Calculated properties

first intermediate in the aqueous cleavage of the Si-O bond of Si(OH)3-OB(OH)3⁻ (a cluster model of borosilicate glass) by HF with HCl, 3 further explicit waters, etchant at 1 mol/L, its parts already together, associative path; at this point: adduct | B3LYP-D4/C-PCM | silicon–oxygen separation along the bond to the leaving group 1.655 Å | new Si–F bond length 1.733 Å | angle of the new bond relative to the bond to the leaving group 91 degrees
amorphous phase of In-Ga-Zn-O with 4:1:1 cation stoichiometry, defect-free | LAK on r2SCAN geometries (remark: such values missed their lab check, which had only other elements; a learned potential made the glass) | site-averaged absolute QCC (C_Q) of In-115, mean across 7 quenched structures 197 MHz | mean ¹¹⁵In NQCC magnitude (C_Q, lowest of 7 quenched configurations) 182 MHz | average absolute indium-115 quadrupole coupling constant C_Q (largest of 7 quenched samples) 211 MHz | 1σ scatter of the mean quadrupole coupling constant magnitude C_Q of ¹¹⁵In over 7 quenched samples 10 MHz
W (space group Im-3m), ordered alloy with Zn on 1 of 16 W sites, neutral W15Zn cell of symmetry Pm-3m, in tension along [100], other stresses relaxed | DFT-PBEsol | true tensile stress at 15% strain 23.5 GPa | true tensile stress at 17.5% strain 20.9 GPa
ScF$_3$(100) surface at its five-coordinated site, reaction Sc(dmae)* + F* + Hdmae(g) → Sc(dmae)2* + HF(g) (dmae = 2-dimethylaminoethoxide) at a top Sc atom (originally bonded to 5 F), 1.62 nm² cell | HSE06-D3(BJ)//r2SCAN+rVV10 (remark: not checked against measurements; a state may be metastable; includes a rearrangement of the surface) | ligand uptake energy (negative = exothermic) -0.36 eV
adsorbate-free Al(111), surface Al atom (bonded to 7 Al, and to Cl and W of the adsorbate; 0.3 Å above the adsorbate-free surface's top heavy atom) beside the adsorbed product of the step WCl5 → WCl4* + Cl*, coverage 0.91 per nm² | RPBE ΔSCF on r2SCAN+rVV10 geometries (remark: its lab check passed, but had no case like this; the product may have lower forms) | Al 2p3/2 binding energy (referenced to the Fermi level, calibrated to one measured line) 73.21 eV | Al 2p3/2 binding energy shift relative to the substrate peak 0.56 eV
4-layer GaSe in the AbbA-BaaB-AccA-CaaC stacking order, sites lettered from the bottom, anions in capitals | optB86b-vdW (remark: not checked against measurements) | VB edge position relative to E$_{vac}$ on the upper side -5.420 eV | E$_C$ − E$_{vac}$,top -4.295 eV
amorphous phase of In-Ga-Zn-O with 3:1:1 cation stoichiometry, In atom (neighbours O at 2.09, 2.11, 2.12, 2.16, 2.19 and 2.29 Å; nearest metal Zn at 3.25 Å; 2.58 Å from the defect) at interstitial H (charge +1; as a hydroxyl; nearest metals In at 2.6 Å, In at 2.6 Å, In at 2.6 Å, Ga at 2.7 Å and In at 2.8 Å) | DFT-r2SCAN (remark: such values missed their lab check, which had only other elements; a learned potential made the glass; includes a lasting rearrangement of the glass) | nuclear quadrupole interaction constant C_Q(¹¹⁵In) -146 MHz | EFG tensor asymmetry 0.67
O in-diffusion saddle point for the Sc termination of ScSi(010), axes c < a < b, the most weakly bound atom of an adsorbed layer of 10.3 O atoms/nm² (6 per cell), with the others left on the surface, between its most stable site up to 2.15 Å deep and that 2.15 to 4.3 Å deep | rev-vdW-DF2 (remark: the saddle leads to a state with a displaced host atom) | ν$_⊥$(O) (lower of two modes perpendicular to the path, fixed host) 434 1/cm | O vib. freq. (fixed host, higher of 2 modes ⊥ to path) 621 1/cm
SiMe3F adsorbed on bare monoclinic HfO2(-111), coverage 0.76 per nm², intact | HSE06-D3//r2SCAN+rVV10 (remark: not checked against measurements; at best metastable, as a reacted form is lower in r2SCAN+rVV10) | electronic adsorption energy ΔE$_{ads}$, exothermic negative -1.16 eV
reaction N(CH$_3$)$_2$* → CH$_3$NCH$_2$* + H* on Al-terminated D023-ZrAl$_3$(110) | optB88-vdW//rev-vdW-DF2 (remark: the same calculation in rev-vdW-DF2 missed its lab check) | activation energy (E$_a$) relative to the adsorbed reactant state 1.49 eV
germanium, $\mathrm{Bi_{Ge}}$-$\mathrm{P_{Ge}}$ associate, at the measured lattice, charge +1, spin 1/2, about Cs symmetry, nucleus: Ge with 3 Ge at 2.43 Å and 1 Bi at 2.70 Å, 4.48 Å from the atom with the most spin | r2SCAN on HSE06 geometries (remark: this charge is never the stable one) | ∫(ρ↑ − ρ↓) dV over the atom's Voronoi cell 0.068 electrons
CH$_3$CH(CH$_3$)O* → CH$_3$CH(CH$_2$)O* + H* on the Si/Ti-terminated C54-TiSi$_2$(131) surface (lattice parameters a < b < c) | r2SCAN+rVV10//rev-vdW-DF2 (remark: the same calculation in rev-vdW-DF2 missed its lab check) | activation energy (E$_a$) relative to the adsorbed reactant state 1.40 eV
gallium(III) phosphide, $\mathrm{Cd_{Ga}}$-$\mathrm{Va_{P}}$ associate, charge +2, atom: P with 3 Ga at 2.32 to 2.36 Å and 1 Cd at 2.45 Å, 2.4 Å from the defect | PBEsol ΔSCF on r2SCAN geometries (remark: such values missed their lab check, which had only other elements; one k-point can split like atoms by about 0.3 eV) | P 2p core-level shift relative to the perfect crystal 0.18 eV
rutile stannic oxide (space group #136), $\mathrm{Pd_{Sn}}$, charge -1, spin 1/2, about C2h symmetry, nucleus: O with 1 Pd at 2.03 Å and 2 Sn at 2.05 Å, 2.03 Å from the atom with the most spin, mean of 2 alike | DD-PBE0 on HSE06 geometries | isotropic ¹⁷O hyperfine constant A$_{iso}$ -21.8 MHz | anisotropic part b of the ¹⁷O hyperfine interaction (A∥ = a$_{iso}$ + 2b) -2.36 MHz | electric quadrupole interaction constant eQV_zz/h of O-17 8.13 MHz | ∫(ρ↑ − ρ↓) dV over the atom's Voronoi cell 0.011 electrons
tetragonal ruthenium oxide (space group #136), $\mathrm{P_{i}}$, most stable site, P next to 3 O, host Ru displaced off the lattice sites, P taken from P2 gas | r2SCAN+rVV10 on rescaled r2SCAN geometries (remark: not checked against measurements; run without spin, though r2SCAN would give the crystal moments) | solution energy without ZPE correction -1.20 eV | energy of dissolution (r2SCAN ZPVE included) -1.11 eV
a shorted capacitor of polar (Pca21) Hf0.5Zr0.5O2 (001) between Ti-ended TiN(111) electrodes, 8 cation planes thick, ordered alloy, rock-salt TiN strained to fit the film, abrupt single-domain model, polarization counted from cubic fluorite, with Al in place of the metal of the electrode's first plane at its top interface, polarized away from the top interface | RPBE on r2SCAN+rVV10 geometries (remark: not checked against measurements; the film became distorted at an interface; the reference film became distorted at an interface) | top-interface electron Schottky barrier shift with respect to the unmodified interface -0.11 eV